With GFN1-xTB (tight binding), we obtain for monoclinic indium aluminum gallium phosphide (In6AlGa3P10) (space group Pm, No. 6) an E_mix (ref. In3Al2P5 and In3Ga2P5, both R3m) of -7.818 meV/atom.